Simulation summary

Sb2Te5 (C2/m) by rev-vdW-DF2 => energy of formation 0.03 eV per atom
BNbSe (R-3m) by LDA => density of states within about 0.2 eV of the Fermi level 0.247 states/eV per atom
vacancy-ordered double perovskite Cl6Cs2Zr(1 1 0) surface, 14.6 Å slab by LDA (remark: doubtful: it includes the strain energy of another functional's geometry) => surface energy 0.15 J/m²
AuSiY (P31m), neutral Va_{Si} defect (next to 6 Au and 3 Y), 27 atoms per supercell by r2SCAN+D3(BJ)+SOC => density of states within about 0.4 eV of the Fermi level 0.270 states/eV per atom
ordered BeSe0.5Te0.5 (I-42d), S_{Se} defect, 1 in every 16 substituted by r2SCAN => substitution energy -0.39 eV
CuGaGe (F-43m), (110) surface, 10.2 Å film by LDA (remark: doubtful: it includes the strain energy of another functional's geometry) => surface energy 1.04 J/m²
CsGaBiH (P3m1), neutral Cs vacancy, 36-atom cell, from the pure elements by HSE06 (remark: doubtful: it includes the strain energy of another functional's geometry) => defect formation energy 2.19 eV
NbNi4P2 (P42/mnm), (001) surface, 8.8 Å film by SOGGA (remark: doubtful: it includes the strain energy of another functional's geometry) => surface energy 2.51 J/m²
Be2Te3Zn(0 1 0) surface (Cc), 12.2 Å slab by HISS+SOC => theoretical band gap 2.67 eV
CuLa2Sn6(0 1 0) surface (Amm2), 8.9 Å slab by r2SCAN => density of states within about 0.2 eV of the Fermi level 0.441 states/eV per atom
NbW5Mo2 (I4/mmm), Ti substituting for Nb, 1 in 4 by HSE06 => substitution energy -0.18 eV
CsAgCl2 (P4/nmm), (100) surface, 12.4 Å film by mBEEF (remark: doubtful: it includes the strain energy of another functional's geometry) => surface energy 0.18 J/m²
Ag8Hf (I4/mmm) by r2SCAN => energy of formation 0.07 eV per atom
S2Sc3Se2 (C2/m) by PBEsol => volume 20.4 Å³ per atom
Cu2KNbSe4 (Pm), As_{Se} defect (next to 1 Cu and 1 Nb), 1 in every 16 substituted by vdW-DF-cx (remark: doubtful: it includes the strain energy of another functional's geometry) => substitution energy 2.00 eV
NbSe2 (P63/mmc), In_{Nb} defect (site 2 of 2), 1 in every 12 substituted by rVV10 => density of states within about 0.4 eV of the Fermi level 0.630 states/eV per atom
MoNb2Ta2W7 (P3m1), neutral Va_{Nb} defect (14-fold site), 36-site supercell, all Δμ = 0 relative to the elemental phases by AM05 (remark: doubtful: it includes the strain energy of another functional's geometry) => defect formation energy 4.89 eV
PuRh9Ta2 (P-3m1) by MS-PBEl (remark: doubtful: it includes the strain energy of another functional's geometry) => energy of mixing from PuRh3 and TaRh3 in the Pm-3m structure -71.52 meV/atom
Cl2CuGaI2 (P1), Te_{Cl} defect (site 1 of 2), 1 in every 12 substituted by HSE06 => lattice constant a 6.363 Å, lattice constant b 6.357 Å, lattice constant c 6.692 Å, mean distance from the doped site to its 2 nearest neighbours 2.526 Å, change in volume per atom 0.351 %
CoScSi2Ti (C2/m) by MACE-MPA-0 (machine-learned potential) => bulk modulus 145 GPa
KO6RuTe(11-20) surface (P312), 5.2 Å slab by PBEsol (remark: not the ground state) => net moment 0.11 μB per atom
Hf2Ir2La(1 0 0) surface (I4/mmm), 8.9 Å slab by mTASK => work function 2.86 eV
Pt3Ag7 (Pmm2), (110) surface, 9.2 Å film by HSE12s => theoretical band gap 0.00 eV
W6Ag (R-3), (10-10) surface, 10.3 Å film by mTASK => density of states within about 0.2 eV of the Fermi level 0.597 states/eV per atom